DFT results

compound	symmetry	case	theory	remark	formation energy [eV]
C₂GePTi₄	No. 187	neutral carbon interstitial, 32 atoms per supercell, pure elements as reference	DFT-PBEsol	-	1.8
Au₄Mg₄Sr₃	No. 71	neutral magnesium-on-strontium antisite (14-fold site), 33 atoms per supercell, pure elements as reference	r2SCAN+SOC	doubtful: it includes the strain energy of another functional's geometry	1.5